1. A15 triniobium germanide, Ga_Ge, dopant: Ga, 12.5%: PBEsol density of states within about 0.4 eV of the Fermi level 1.101 states/eV per atom